* Cl$_{2}$NaO$_{5}$Os$_{2}$ (Amm2): r²SCAN crystal density 5.68 g/cm^3, cohesive energy of the solid 4.59 eV atom⁻¹, DOS at the Fermi level 0.494 per eV per atom
* trigonal In₃AsTe₂Br₂ (P3m1, trigonal): r²SCAN net magnetization 0.00 μB per atom
* Ge$_{3}$Hf$_{3}$Mo$_{2}$Re (Amm2): PBEsol volume 16.5 Å³/atom
* TiOF2 (Cc): r2SCAN+rVV10 (remark: without LO-TO splitting) maximum zone-center phonon frequency (no LO-TO splitting) 923 cm⁻¹
* Ga$_{5}$P$_{4}$Sb (Cm): a calculation of effective masses (r2SCAN on HSE06's structure, without spin-orbit coupling) mean hole effective mass m$_{h}$* 0.30 m₀, conduction-band density of states effective mass 0.57 m₀, effective electron mass m$_{n}$* in the direction of lowest mass 0.18 m₀, maximum directional electron effective mass 0.76 m₀, vertical energy gap from the conduction band edge to the next band up 0.25 eV, valence-band DOS effective mass 1.42 m₀
* CsAgO (I4/mmm): r2SCAN+rVV10 crystal density 5.42 g/cm^3, formation energy with respect to competing phases -45 meV per atom, cohesive energy of the solid 3.15 eV atom⁻¹ [measured: CsAgO (KAgO type, I-4): density 5.26 g/cm³ (X-ray density)]
* Ba$_{2}$Mg$_{2}$O$_{12}$Sb$_{2}$W (P312): r²SCAN crystal density 5.39 g/cm^3, formation energy with respect to competing phases 78 meV per atom, cohesive energy of the solid 5.32 eV atom⁻¹
* Lu3MnPd8Sn4 (Pm-3m): r²SCAN largest local moment 4.20 μB, saturation magnetization 0.17 T, abs((N_↑ − N_↓)/(N_↑ + N_↓)) at E$_{F}$ 2 %, magnetic energy difference ΔE = E$_{other}$ − E$_{FM}$ (lowest-energy other order) 11 meV per magnetic atom
* BrCu$_{2}$La$_{2}$ (P$\bar{6}$m2): r2SCAN+rVV10 volume 25.5 Å³/atom
* NaSnCl3 (Pnma): r²SCAN high-frequency dielectric constant 3.60
* AlPtSc (Pnma): r²SCAN spin polarization of the current (negative for minority spin) 0.0 %, minimum plasma frequency over all directions 2.84 eV, highest Drude plasma frequency along any direction 4.21 eV, resistivity–MFP product 17.8 10⁻¹⁶ Ω m², resistivity–mean free path product along the most favorable axis 14.9 10⁻¹⁶ Ω m², resistivity times electron mean free path along the axis where the product is largest 29.3 10⁻¹⁶ Ω m²
* HgO$_{4}$PZn (P$\bar{1}$): r²SCAN calculated E$_{gap}$ 3.51 eV